According to rev-vdW-DF2, the conversion of adsorbed Rh(acac)(CO)2 into Rh(CH3C(O)CHC(CH2)O)(CO)2* and H* on Rh(211) pre-covered with 11.2 B atoms nm⁻² (1.78 nm² cell, acac: acetylacetonate) (remark: this method missed its lab check on clean surfaces' barriers; it binds differently on the clean surface) has a ΔE_TS relative to the clean surface (gas-phase reference for both) of 0.73 eV.

According to optB88-vdW//rev-vdW-DF2, the reaction MoO2(acac)2* → MoO(acac)2* + O* on Mo(110) precovered with 9.1 O per nm² (1.75 nm² cell, acac: acetylacetonate) (remark: the same calculation in rev-vdW-DF2 missed its lab check on clean surfaces' barriers; the saddle is mainly another motion than the bond's breaking; it binds differently on the clean surface) has a ΔE_TS relative to the clean surface (gas-phase reference for both) of 1.11 eV.

According to rev-vdW-DF2, CH3OH* dissociating to CH3* + OH* on Ru(10-15) carrying 1.8 preadsorbed ethylbenzene per square nanometre (1.69 nm² cell, PhEt: ethylbenzene) (remark: this method missed its lab check on clean surfaces' barriers; the clean surface was searched harder than the layer; only an estimate, as no saddle converged; the clean surface's cell may differ in width) has a ΔE_TS relative to the clean surface (gas-phase reference for both) of 0.71 eV.

According to rev-vdW-DF2, the reaction Si2H6* → 2 SiH3* on Ni/Si-terminated NiSi(111) precovered with 1.9 dmap per nm² (1.54 nm² cell, dmap: 1-dimethylamino-2-propoxide) (remark: this method missed its lab check on clean surfaces' barriers; the layer has a lower arrangement that the search missed; the clean surface's cell may differ in width) has a ΔE_TS relative to the clean surface (gas-phase reference for both) of -0.03 eV.

According to optB88-vdW//rev-vdW-DF2, the reaction Ir(C2H4)2(acac)* → Ir(C2H4)2* + acac* on Ir(111) precovered with 23.0 B per nm² (1.61 nm² cell, acac: acetylacetonate) (remark: the same calculation in rev-vdW-DF2 missed its lab check on clean surfaces' barriers; the layer has a lower arrangement that the search missed; the barrier may be too high, as the path starts above the reactants' lowest state; the search may have missed a lower arrangement of the layer; the saddle is mainly another motion than the bond's breaking; the clean surface's value is doubtful) has a ΔE_TS relative to the clean surface (gas-phase reference for both) of -0.04 eV.

According to r2SCAN+rVV10//rev-vdW-DF2, the dissociation of Al(CH3)2Cl* into Al(CH3)2* and Cl* on the Al-terminated θ-CuAl2(001) surface precovered with 6.8 I atoms/nm² (periodic surface cell of 1.46 square nanometres) (remark: the same calculation in rev-vdW-DF2 missed its lab check on clean surfaces' barriers; the saddle has no imaginary mode on a rigid slab; the surface itself rearranges; it binds differently on the clean surface) has a ΔE_TS relative to the clean surface (gas-phase reference for both) of 1.10 eV.

At the optB88-vdW//rev-vdW-DF2 level, the elementary step AlH(CH3)2* → AlH(CH3)* + CH3* over the Al/Ir termination of IrAl(110) after deposition of 3.9 Al atoms per nm² (periodic surface cell of 1.02 square nanometres) (remark: the same calculation in rev-vdW-DF2 missed its lab check on clean surfaces' barriers; the clean surface was searched harder than the layer; the saddle is mainly another motion than the bond's breaking) shows a ΔE_TS relative to the clean surface (gas-phase reference for both) of 1.26 eV.

At the rev-vdW-DF2 level, H transfer to the surface (SiH2I2* → SiHI2* + H*) on the Si-terminated CoSi2(111) slab with a preadsorbed Cl layer of 9.0 atoms nm⁻² (periodic surface cell of 1.12 square nanometres) (remark: this method missed its lab check on clean surfaces' barriers; the surface itself rearranges; the layer rearranges into a higher form than its reference, and a lower one may exist; may include a further rebuilding of the surface; the clean surface's value is doubtful) shows a ΔE_TS relative to the clean surface (gas-phase reference for both) of 1.94 eV.

According to rev-vdW-DF2, the decomposition of Ni(CO)4* to Ni(CO)3* + CO* on Si-terminated NiSi2(111) with an overlayer of 15.6 Si atoms nm⁻² (periodic surface cell of 1.15 square nanometres) (remark: this method missed its lab check on clean surfaces' barriers; it binds differently on the clean surface) has a ΔE_TS relative to the clean surface (gas-phase reference for both) of 0.26 eV.

According to RPBE//rev-vdW-DF2, the reaction Si2H6* → 2 SiH3* on Co/Si-terminated CoSi(100) precovered with 1.9 (EtCp) per nm² (periodic surface cell of 1.56 square nanometres) (remark: the barrier may be too high, as the path starts above the reactants' lowest state; a lower path, on which other bonds change too, may exist; the clean surface's value is doubtful; the clean surface's cell may differ in width) has a ΔE_TS relative to the clean surface (gas-phase reference for both) of 0.53 eV.

According to r2SCAN+rVV10//rev-vdW-DF2, scission of Ti(CH3)Cl3* into TiCl3* and CH3* on Si-terminated TiSi2 (111) in the C54 structure, precovered with 17.6 Ti atoms per nm² (periodic surface cell of 1.36 square nanometres) (remark: the same calculation in rev-vdW-DF2 missed its lab check on clean surfaces' barriers; the clean surface's value is doubtful) has a ΔE_TS relative to the clean surface (gas-phase reference for both) of -3.99 eV.

According to optB88-vdW//rev-vdW-DF2, adsorbed SiH3CH3 splitting into adsorbed CH3 and adsorbed SiH3 on the Si-terminated (10-12) facet of TaSi2, precovered with 3.9 N(CH3)2 nm⁻² (periodic surface cell of 1.53 square nanometres) (remark: the same calculation in rev-vdW-DF2 missed its lab check on clean surfaces' barriers; the layer rearranges into a higher form than its reference, and a lower one may exist; only an estimate, as no saddle converged; the clean surface's value is doubtful) has a ΔE_TS relative to the clean surface (gas-phase reference for both) of 1.74 eV.